* β-tin-type InSb in I-4m2, tetragonal, neutral antimony antisite on the indium site (SbIn), 32-atom supercell, Sb-rich conditions: PBE+D3 (remark: doubtful: it includes the strain energy of another functional's geometry) formation enthalpy 0.26 eV
* KO3Br in R3m, neutral Br interstitial, 45-atom cell, from the pure elements: GGA-PBE formation enthalpy 1.62 eV
* SeS in P2, monoclinic, neutral vacancy on the sulfur sublattice (VS) (next to 2 Se), 24-atom supercell, Se-rich conditions: TPSS (remark: doubtful: it includes the strain energy of another functional's geometry) formation enthalpy 0.94 eV
* SnSi3Ge4 in Pmm2, orthorhombic, neutral vacancy on the silicon sublattice (VSi) (site 2 of 2), 32-atom supercell, referenced to the pure elements: optB88-vdW formation enthalpy 2.09 eV